First-principles data

Compound; Symmetry; Case; Theory; Remark; Result
cinnabar-type HgSe; -; -; HSE06 + spin-orbit coupling; -; "Sa (undoped, 900 K) -306 uV/K; undoped c-axis Seebeck coefficient at 900 K -697 uV/K"
BaCuCrSe3; P21/m; at 300 K; r²SCAN; -; "frequency at 50% cumulative lattice thermal conductivity for 100 nm grains 44 cm⁻¹; frequency at 90% cumulative lattice thermal conductivity for 100 nm grains 122 cm⁻¹"
Ti₃TaO₈; P2, monoclinic; -; r²SCAN+U; has imaginary modes; "phonon ω_min (imaginary modes negative) -461 cm⁻¹; ω_max 832 cm⁻¹; highest long-wavelength LO phonon frequency ωLO 832 cm⁻¹"
TbGa₃; P6₃/mmc, hexagonal; -; r²SCAN; -; "dω_max/dP 3.9 cm-1/GPa; mode gamma of the highest-energy phonon 1.45; γ_min for phonon modes with ω ≥ 50 cm-1 1.3; bulk modulus B 78 GPa"
La3Te4; I-43d; -; r²SCAN+rVV10; without LO-TO splitting; maximum zone-center phonon frequency (no LO-TO splitting) 128 cm⁻¹
Mg₂B₂₄C; P-4n2, tetragonal; electrons; r²SCAN + spin-orbit coupling; -; "maximum power factor divided by relaxation time at 300 K with a Seebeck coefficient magnitude of at least 100 μV/K 6.1 ×10¹⁰ W/(m K² s); maximum power factor divided by relaxation time at 600 K with a Seebeck coefficient magnitude of at least 100 μV/K 22 ×10¹⁰ W/(m K² s)"
BaCrSeO6; C2; -; r²SCAN and HSE06; -; wavenumber of the highest-lying longitudinal polar phonon 761 cm⁻¹
ZnGaAlS₄; I-4, tetragonal; -; HSE; -; "high-frequency relative permittivity 4.93; refractive index n 2.22; optical anisotropy Δn 0.023; below-gap reflectance 0.144; high-frequency polarizability α∞ 19.8 Å³ per formula unit"
Ba2ScO3F; I4mm; holes; r²SCAN + spin-orbit coupling; -; "thermoelectric power at 600 K and a carrier density of 1e+18 cm⁻³ 731 uV/K; thermoelectric power at 600 K and a carrier density of 1e+19 cm⁻³ 533 uV/K; thermoelectric power at 600 K and a carrier density of 1e+20 cm⁻³ 336 uV/K; thermoelectric power at 600 K and a carrier density of 1e+21 cm⁻³ 158 uV/K"
orthorhombic TbCoO₃; -; 600 K; r²SCAN+U; -; "third-order force as a percentage of the second-order force for classical thermal displacements 20; percentage contribution of four-phonon processes to the scattering of heat-carrying phonons 9; wave-like tunneling share of κL in percent 11"
Mg₃CrN₄; Pmn2₁, orthorhombic; -; r²SCAN; -; "powder SHG coefficient 6.38 pm/V; largest second-harmonic generation d coefficient for all-parallel polarisations 12.8 pm/V; Miller's delta 0.073 pm/V"
BiGa₂BO₆; C2/c, monoclinic; holes; r²SCAN + spin-orbit coupling; -; "thermoelectric power at 600 K and a carrier density of 1e+18 cm⁻³ 735 uV/K; thermoelectric power at 600 K and a carrier density of 1e+19 cm⁻³ 536 uV/K; thermoelectric power at 600 K and a carrier density of 1e+20 cm⁻³ 339 uV/K; thermoelectric power at 600 K and a carrier density of 1e+21 cm⁻³ 147 uV/K"
Y₃IrO₇; P2₁/m, monoclinic; -; r²SCAN and HSE06; has imaginary modes; "high-frequency relative permittivity 5.06; refractive index n 2.25; optical anisotropy Δn 0.110; below-gap reflectance 0.148; high-frequency polarizability α∞ 19.2 Å³ per formula unit; wavenumber of the highest-lying longitudinal polar phonon 763 cm⁻¹"
Ag₂MgSnSe₄; I-4, tetragonal; -; r²SCAN+rVV10; without LO-TO splitting; maximum zone-center phonon frequency (no LO-TO splitting) 284 cm⁻¹
Zn₃TeSe₂; Cc, monoclinic; holes; r²SCAN + spin-orbit coupling; -; "thermoelectric power at 300 K and a carrier density of 1e+18 cm⁻³ 458 uV/K; thermoelectric power at 300 K and a carrier density of 1e+19 cm⁻³ 272 uV/K; thermoelectric power at 300 K and a carrier density of 1e+20 cm⁻³ 124 uV/K; thermoelectric power at 300 K and a carrier density of 1e+21 cm⁻³ 41 uV/K"
chalcopyrite ZnGeAs₂; I-42d, tetragonal; -; r²SCAN; -; "dω_max/dP 4.7 cm-1/GPa; mode gamma of the highest-energy phonon 1.21; γ_min for phonon modes with ω ≥ 50 cm-1 -1.1; bulk modulus B 70 GPa"